Simulation summary

WPdPt6 [P4/mmm]; r2SCAN meta-GGA; CIELAB lightness L*: 87; a* value: 1; b* (CIELAB color): 1; C*_ab: 2